| Formula | Space group | Case | Functional | Remark | Result | observed |
|---|---|---|---|---|---|---|
| Pt2GeSi (010) surface | Pmc21 | thickness t = 18.2 Å | DFT (PBE) | - | mean nearest-neighbor separation 2.429 Å; film thickness (nucleus to nucleus) 16.80 Å; minimum interatomic distance 2.342 Å | - |
| Zn4SO3 | P-43m | neutral vacancy on the Zn sublattice, simulation box of 32 atoms | DFT (PBE) | doubtful: the moment doesn't fit the electron count, so bands are partly filled on this k-mesh | total spin magnetic moment of the cell 1.73 μB; largest local magnetic moment (spin contribution) 0.149 μB | - |
| NbSSe | P-6m2 | Cl at the Se position, 1/8 substitution | PBE+D3(BJ) | doubtful | DOS within ~0.4 eV of E_F 0.615 states/eV per atom | - |
| orthorhombic palladium monogermanide (001) surface | - | thickness t = 6.3 Å | DFT (PBEsol) | doubtful: it includes the strain energy of another functional's geometry | E_surf 1.4 J/m² | - |
| anatase-type ZrO2 | I41/amd | (110) surface, 4.2 Å film | DFT (PBE) | - | conduction band minimum below the vacuum level 2.3 eV | ZrO2 (phase not stated): electron affinity 2.07 eV |
| IrPdGe | P4/nmm | Pb at the Ge position, 1/8 substitution | DFT (PBE) | - | ΔE_sub 1.6 eV | - |
| Pt2Mo-type VNi2 | Immm | (001) surface, 7.5 Å film | DFT (PBEsol) | - | DOS within ~0.2 eV of E_F 1.423 states/eV per atom | - |
| MgCd3SSe3 (11-20) surface | R3m | thickness t = 6.4 Å | DFT (PBEsol) | - | E_vac − E_VBM 5.8 eV | - |
| Ca3ZnF8 | Pm-3m | - | SevenNet-0 (machine-learned potential) | - | ΔE_f -3.4 eV per atom | - |
| In6AsP2Sb3 | P31m | - | RPBE+D3 | - | ΔE_f -0.1 eV per atom | - |
| ScInGa2O6 | R3 | Si substituting for In, 1 in 4 | optB88-vdW | doubtful: it includes the strain energy of another functional's geometry | ΔE_sub -0.5 eV | - |
| Al2SeS | R3m | neutral vacancy on the Al sublattice (site 1 of 4), simulation box of 32 atoms | PBE+D3 | doubtful: the moment doesn't fit the electron count, so bands are partly filled on this k-mesh | total spin magnetic moment of the cell 0.556 μB; largest local magnetic moment (spin contribution) 0.023 μB | - |
| CuPt-ordered InGaP2 | R3m | Si substituting for P (next to 3 Ga and 1 In), under +1.5% of biaxial strain in the (0001) plane ({111} on the underlying cubic axes), 1 in 14 | PET-OMAD-S (machine-learned potential) | - | ΔE_sub 1.2 eV | - |
| HfTi3 (100) surface | Imm2 | thickness t = 7.5 Å | revPBE | - | DOS within ~0.2 eV of E_F 1.073 states/eV per atom | - |
| TaW | - | (100)-cut slab, ≈10 Å thick, Ta → Mo substitution at the outermost Ta sites | RPBE | - | work function 3.8 eV | - |
| SnSi3 (010) surface | Fmm2 | H-terminated 14.5 Å slab | rSCAN | - | conduction band minimum below the vacuum level 3.9 eV | - |